Crystal	Case	Functional	Remark	Result
W(110)/wz-Zn0.67Mg0.33O(0001)/W(110) heterostructure under short-circuit conditions	film of 8 cation monolayers, minority cations ordered in zigzag chains, bcc W strained in-plane to the film, single-domain	PBEsol on r2SCAN+rVV10 geometries	not checked against measurements; the electrode is strained by up to 5.7%; an interface reacted; carriers spilled into the film in r2SCAN+rVV10, so barriers and fields reflect a pinned band edge, not the interface	out-of-plane internal field E_int in the film (positive if parallel to the polarization) 3.3 MV/cm
shorted capacitor of tetragonal (P4mm) BaTiO3 (001) on SrO-ended SrRuO3(001) and under Ir(001)	film of 17 cation planes, TiO2-terminated on both sides, cubic SrRuO3 perovskite and fcc iridium adopting the film's in-plane lattice, abrupt single-domain model, polarized away from the top interface by spontaneous reversal from the opposite polarity	LDA on r2SCAN+rVV10 geometries	not checked against measurements; sensitive to spin; a band edge is near the Fermi level in r2SCAN+rVV10, so carriers may spill into the film	out-of-plane internal field E_int in the film (positive if parallel to the polarization) -0.9 MV/cm
HfN/Zn0.67Mg0.33O/HfN stack in short circuit ((0001)-oriented wurtzite film, Hf-terminated (111) electrodes)	8 cation monolayers, zigzag-chain minority-cation order, rs-HfN epitaxially strained to the film, single-domain state	RPBE on r2SCAN+rVV10 geometries	not checked against measurements; an interface reacted; carriers spilled into the film in r2SCAN+rVV10, so barriers and fields reflect a pinned band edge, not the interface	out-of-plane internal field E_int in the film (positive if parallel to the polarization) -4.4 MV/cm
a shorted capacitor of wurtzite Al0.86Sc0.14N (0001) between Ni(111) electrodes	8 cation planes thick, ordered alloy with zigzag chains of the rarer cation, fcc Ni strained to fit the film, abrupt single-domain model	r2SCAN+rVV10	not checked against measurements	out-of-plane internal field E_int in the film (positive if parallel to the polarization) 1.4 MV/cm
a shorted capacitor of polar (Pca21) ZrO2 (001) between Pd(111) electrodes	8 cation planes thick, fcc Pd strained to fit the film, abrupt single-domain model, polarization counted from cubic fluorite	PBEsol in Quantum ESPRESSO on r2SCAN+rVV10 geometries	not checked against measurements; the electrode is strained by up to 5.9%	out-of-plane internal field E_int in the film (positive if parallel to the polarization) 3.7 MV/cm
shorted capacitor of tetragonal (P42/nmc) HfO2 (100) between O-ended RuO2(100) electrodes	8 cation planes thick, clamped to the polar phase's lattice, pseudocubic indices, fourfold axis in the plane along the polar phase's long axis, rutile RuO2 strained to fit the film, abrupt single-domain model	PBEsol on r2SCAN+rVV10 geometries	not checked against measurements; the film's middle turned polar; an electrode reconstructed	abs(E_z) in the film 0.4 MV/cm
a shorted capacitor of wurtzite Al0.67Sc0.33N (0001) between Mo(110) electrodes	8 cation planes thick, ordered alloy with zigzag chains of the rarer cation, bcc Mo strained to fit the film, abrupt single-domain model, with Ta in place of the metal of the electrode's first plane at its top interface, polarized toward the top interface	TASK on r2SCAN+rVV10 geometries	not checked against measurements	out-of-plane internal field E_int in the film (positive if parallel to the polarization) 2.6 MV/cm
a shorted capacitor of polar (Pca21) Hf0.5Zr0.5O2 (001) between Ti-ended TiN(111) electrodes	8 cation planes thick, ordered alloy, rock-salt TiN strained to fit the film, abrupt single-domain model, polarization counted from cubic fluorite, with 1/2 O removed and 1/2 N added for each outermost cation at its top interface, polarized toward the top interface	PBEsol on r2SCAN+rVV10 geometries	not checked against measurements; the film became distorted at an interface	out-of-plane internal field E_int in the film (positive if parallel to the polarization) -2.4 MV/cm
a shorted capacitor of wurtzite Al0.75Y0.25N (0001) between Zr-ended ZrN(111) electrodes	8 cation planes thick, ordered alloy with zigzag chains of the rarer cation, rock-salt ZrN strained to fit the film, abrupt single-domain model	LDA on r2SCAN+rVV10 geometries	not checked against measurements; carriers spilled into the film in r2SCAN+rVV10, so barriers and fields reflect a pinned band edge, not the interface	out-of-plane internal field E_int in the film (positive if parallel to the polarization) 8.6 MV/cm
TiC/Zn0.67Mg0.33O/TiC stack in short circuit ((0001)-oriented wurtzite film, C-terminated (111) electrodes)	8 cation monolayers, zigzag-chain minority-cation order, rs-TiC epitaxially strained to the film, single-domain state	r2SCAN+rVV10	not checked against measurements; the electrode is strained by up to 6.1%; an electrode reconstructed; an interface reacted	out-of-plane internal field E_int in the film (positive if parallel to the polarization) -6.5 MV/cm
a shorted capacitor of tetragonal (P4mm) PbTiO3 (001) between RuO2-ended SrRuO3(001) electrodes	17 cation planes thick, ending in PbO, cubic perovskite SrRuO3 strained to fit the film, abrupt single-domain model, with Ca in place of all the outermost cations at its top interface, polarized toward the top interface	PBEsol on r2SCAN+rVV10 geometries	not checked against measurements; sensitive to spin; a band edge is near the Fermi level in r2SCAN+rVV10, so carriers may spill into the film	out-of-plane internal field E_int in the film (positive if parallel to the polarization) -3.5 MV/cm
zero-bias MIM junction of FE Hf0.5Zr0.5O2(001) (Pca2_1) with W(110) on both sides	8 cation planes, ordered alloy, strained bcc W (film lattice), abrupt monodomain, P vs cubic fluorite, top interface with 100% V outermost cations and +1/2 O per outermost cation, P away from the top interface	RPBE on r2SCAN+rVV10 geometries	not checked against measurements; sensitive to spin	out-of-plane internal field E_int in the film (positive if parallel to the polarization) 0.0 MV/cm
short-circuited Ru(0001)/wurtzite Al0.67Sc0.33N(0001)/Ru(0001) capacitor	8 cation planes thick, ordered alloy with zigzag chains of the rarer cation, hcp Ru strained to fit the film, abrupt single-domain model, with 1 N added for each outermost cation at its top interface, polarized away from the top interface	TASK on r2SCAN+rVV10 geometries	not checked against measurements	out-of-plane internal field E_int in the film (positive if parallel to the polarization) -6.0 MV/cm
zero-bias MIM junction of FE Hf0.5Zr0.5O2(001) (Pca2_1) with Mo(110) on both sides	film 8 cation planes thick, ordered alloying, bcc Mo at the film's in-plane lattice constant, sharp monodomain, cubic fluorite reference for P, Pt monolayer substituting the top electrode's film-side first plane, polarization pointing from the bottom interface toward the top	TASK on r2SCAN+rVV10 geometries	not checked against measurements; an electrode reconstructed	out-of-plane internal field E_int in the film (positive if parallel to the polarization) 8.5 MV/cm
zero-bias MIM junction of FE ZrO2(001) (Pca2_1) with W(110) on both sides	10 cation layers in the film, W (bcc, Im-3m) strained to the film's in-plane lattice, sharp-interface monodomain model, P defined with respect to cubic fluorite	LDA on r2SCAN+rVV10 geometries	not checked against measurements	out-of-plane internal field E_int in the film (positive if parallel to the polarization) 1.1 MV/cm
shorted TiC/PbZr0.5Ti0.5O3/TiC ferroelectric capacitor (tetragonal P4mm film, all layers (001)-oriented)	16 cation planes thick, ending in (Zr,Ti)O2 below and PbO above, ordered alloy, rock-salt TiC strained to fit the film, abrupt single-domain model, polarized away from the top interface	r2SCAN+rVV10	not checked against measurements; the electrode is strained by up to 7.7%; carriers spilled into the film in r2SCAN+rVV10, so barriers and fields reflect a pinned band edge, not the interface	out-of-plane internal field E_int in the film (positive if parallel to the polarization) -5.0 MV/cm